| crystal | space group | method | remark | result |
|---|---|---|---|---|
| LiAgAl2Se4 | I-4 | r2SCAN+rVV10 | - | magnetic moment per atom 0.0 μ_B/atom |
| CsSc3O5 | P-6m2 | r2SCAN+rVV10 | - | calculated smallest direct gap 3.88 eV |
| BaSr2Nb6F20 | C2/c | DD-r2SCANH with spin-orbit coupling | - | excess of the smallest direct bandgap over the fundamental bandgap at the DD-r2SCANH level 0.00 eV |
| HgCdIn6Ge6Sb2O28 | R-3m | r²SCAN | - | volume 11 Å³/atom |
| ScZr3N | Pm-3m | r²SCAN | - | magnetic moment per atom 0.0 μ_B/atom |
| Sr12Al14O33 (S12A7) | P1 | r2SCAN for the defects, against the other code's G0W0 band edges | - | p-type limit of EF − EV(G0W0) 2.93 eV; n-type doping limit below the G0W0 CBM -0.60 eV |
| (0001) La4CuAlAs2F2 surface | P63/mmc | r²SCAN | - | γ_surf 0.6 J/m^2 |
| SnAs (tin arsenide) | Pbam | r2SCAN+rVV10 | - | volume 31 Å³/atom |
| RhTa7Nb7ReO40 | P1 | r2SCANh | - | calculated Eg 2.3 eV |
| Ca10V6O25 | P1 | r²SCAN | - | shear modulus 27 GPa; Young's modulus of elasticity 72 GPa |
| WMnIr2 | Pmma | r²SCAN | - | vF (rms) 3.18 10⁵ m/s; Drude plasma frequency for E ∥ a 3.70 eV; plasma energy along the b direction 4.35 eV; plasma frequency for light polarized along c 2.32 eV |
| BaAg23ZnNi7F48 | P-1 | r2SCAN+U | the magnetic order is undecided | magnetic moment per atom 0.1 μ_B/atom |